Calculated properties

[CAM-B3LYP] Cu₂MoWO₇ (space group P1̄): calculated electronic band gap = 3.89 eV
[HSE06] KNa₂P (space group Pmmn), (100) slab, t_film = 4.9 Å: calculated electronic band gap = 0.67 eV
[TM] RbO₈ (space group C2/m): calculated electronic band gap = 0.00 eV
[HSE06] HfZrTiNi₄As₄ (space group Pm): calculated electronic band gap = 0.00 eV
[DD-RSH-CAM] Ca₃MoO₆ (space group R3̄): calculated electronic band gap = 5.33 eV
[HSE06] ZrNiCuAl (space group P6̄m2), (112̄0) slab, t_film = 4.1 Å: calculated electronic band gap = 0.00 eV
[PBEsol] Ge₃C (space group R3̄m), (112̄0) slab, t_film = 5.4 Å: calculated electronic band gap = 0.00 eV
[HSE12s] AlSiP₃ (space group Pnma): calculated electronic band gap = 0.81 eV